compound, symmetry, method, volume [Å³ per atom]
WRu2Zn, "Fm-3m, #225", r2SCAN, 14.0